Task: estimate the r²SCAN result for intermetallic Mn3Ir [Pm-3n, #223] (remark: not the ground state).
Answer: calculated density 9.837 g/cm³, avg. NN distance r_NN 2.543 angstrom, cell parameter a 4.940 angstrom and mean distance between the manganese site and the 14 closest atoms 2.870 angstrom
When Mn3Ir (L12 (AuCu3 type), Pm-3m) is measured, the density is 11070 kg/m³.